Simulation summary

Cu2O7P2 [P21/m]; r²SCAN+rVV10; density: 4.01 g cm⁻³; cohesive energy: 5.02 eV/atom [experiment: Cu2O7P2 (C2/c): density 4.15 g/cm³]
CuNi4TaZn4 [R-3m]; DFT-r2SCAN; density: 10.00 g cm⁻³; decomposition energy (negative if stable): 30 meV/atom; cohesive energy: 3.85 eV/atom; total DOS at the Fermi energy: 0.57 per eV per atom
spinel Fe2MgO4; r²SCAN+U; density: 4.38 g cm⁻³; decomposition energy (negative if stable): 44 meV/atom [experiment: density 4.52 g/cm³ (spinel, given as specific gravity)]
GeIrO4 [P2/c]; DFT-r2SCAN; density: 9.15 g cm⁻³; decomposition energy (negative if stable): 136 meV/atom; cohesive energy: 4.98 eV/atom
GdHf4Fe5 [P4/mmm]; DFT-r2SCAN; density: 11.60 g cm⁻³; decomposition energy (negative if stable): 182 meV/atom; cohesive energy: 5.29 eV/atom; total DOS at the Fermi energy: 0.46 per eV per atom
Ag2O6PaSb [R3]; DFT-r2SCAN; density: 7.56 g cm⁻³; decomposition energy (negative if stable): 121 meV/atom; cohesive energy: 4.99 eV/atom
O5Ru2Zn [Pmn21]; DFT-r2SCAN; density: 6.69 g cm⁻³; decomposition energy (negative if stable): 23 meV/atom; cohesive energy: 4.81 eV/atom; total DOS at the Fermi energy: 0.29 per eV per atom
BaFMgP [P4/nmm]; DFT-r2SCAN; density: 3.96 g cm⁻³; cohesive energy: 4.31 eV/atom
Bi2TaTi [Cmce]; r²SCAN+rVV10; density: 10.76 g cm⁻³; decomposition energy (negative if stable): 59 meV/atom; cohesive energy: 4.68 eV/atom; total DOS at the Fermi energy: 0.52 per eV per atom
CrO5Th [Pbcn], no spin; r²SCAN+rVV10; density: 5.25 g cm⁻³; cohesive energy: 6.26 eV/atom
InMo2N5Th [P3]; r²SCAN+rVV10; density: 8.94 g cm⁻³; decomposition energy (negative if stable): 113 meV/atom; cohesive energy: 5.81 eV/atom; total DOS at the Fermi energy: 0.10 per eV per atom
Ta2SbO7 [P1]; r²SCAN+rVV10; density: 8.09 g cm⁻³; decomposition energy (negative if stable): 10 meV/atom; cohesive energy: 6.60 eV/atom
C3CrO6 [Cmcm]; r²SCAN+U+rVV10; density: 1.91 g cm⁻³; decomposition energy (negative if stable): 254 meV/atom
AuMoN [P3m1]; DFT-r2SCAN; density: 13.57 g cm⁻³; decomposition energy (negative if stable): 44 meV/atom; cohesive energy: 4.93 eV/atom; total DOS at the Fermi energy: 0.33 per eV per atom
DyPtAu [I4mm]; DFT-r2SCAN; density: 15.43 g cm⁻³; decomposition energy (negative if stable): 70 meV/atom; total DOS at the Fermi energy: 0.38 per eV per atom
Al2GeSe6Zn [C2]; r²SCAN+rVV10; density: 4.53 g cm⁻³; cohesive energy: 3.71 eV/atom
ordered SrMg1.5Zn0.5P2 [Pm]; LAK; density: 3.19 g cm⁻³; decomposition energy (negative if stable): 2 meV/atom
BF3 [P63/m]; r²SCAN+rVV10; density: 2.34 g cm⁻³; decomposition energy (negative if stable): 7 meV/atom; cohesive energy: 5.21 eV/atom [experiment: BF3 (phase not stated): density 1.87 g/cm³ (143 K, solid, relative density)]
LaMnNi2 [P63/mmc]; DFT-r2SCAN; density: 7.00 g cm⁻³; decomposition energy (negative if stable): 33 meV/atom; cohesive energy: 4.36 eV/atom; total DOS at the Fermi energy: 0.59 per eV per atom
As2CaS6Si [P-1]; DFT-r2SCAN; density: 2.61 g cm⁻³; decomposition energy (negative if stable): 79 meV/atom; cohesive energy: 3.76 eV/atom
Al7LiMgP8 [F-43m]; r²SCANh; density: 2.28 g cm⁻³
Ti21W28C34 [R3]; DFT-r2SCAN; density: 11.61 g cm⁻³; decomposition energy (negative if stable): 16 meV/atom; cohesive energy: 7.56 eV/atom; total DOS at the Fermi energy: 0.28 per eV per atom
STe [P3121]; r²SCAN+D4; density: 4.53 g cm⁻³; decomposition energy (negative if stable): 50 meV/atom
PtSe4W [P21/m]; r²SCAN+rVV10; density: 8.96 g cm⁻³; decomposition energy (negative if stable): 79 meV/atom; cohesive energy: 4.67 eV/atom; total DOS at the Fermi energy: 0.28 per eV per atom
CrN4Ti3 [Pm-3m]; DFT-r2SCAN; density: 5.59 g cm⁻³; decomposition energy (negative if stable): 20 meV/atom; cohesive energy: 6.24 eV/atom; total DOS at the Fermi energy: 0.38 per eV per atom
CoHfV2 [R3m]; DFT-r2SCAN; density: 9.56 g cm⁻³; decomposition energy (negative if stable): 12 meV/atom; cohesive energy: 5.30 eV/atom; total DOS at the Fermi energy: 0.71 per eV per atom
Mg2Cr2S5 [C2/m]; r²SCAN+rVV10; density: 3.18 g cm⁻³; decomposition energy (negative if stable): 43 meV/atom; cohesive energy: 4.25 eV/atom
LiNi2O5P [I41md]; r²SCAN+U; density: 4.27 g cm⁻³; decomposition energy (negative if stable): 138 meV/atom
Ga2Ni3Sb4 [P4/mmm]; r²SCAN+rVV10; density: 7.75 g cm⁻³; decomposition energy (negative if stable): 229 meV/atom; cohesive energy: 3.60 eV/atom; total DOS at the Fermi energy: 0.48 per eV per atom
AuGaMn2 [I4/mmm]; DFT-r2SCAN; density: 9.92 g cm⁻³; decomposition energy (negative if stable): 47 meV/atom; cohesive energy: 3.43 eV/atom; total DOS at the Fermi energy: 0.47 per eV per atom
Fe4In2O9 [R-3c]; r²SCAN+U; density: 5.79 g cm⁻³; decomposition energy (negative if stable): 39 meV/atom
orthorhombic CrI2; r²SCAN+rVV10; density: 5.07 g cm⁻³; decomposition energy (negative if stable): -21 meV/atom; cohesive energy: 2.81 eV/atom [experiment: CrI2 (phase not stated): density 5.1 g/cm³ (298 K), cohesive energy 2.65 eV per atom (heats of formation)]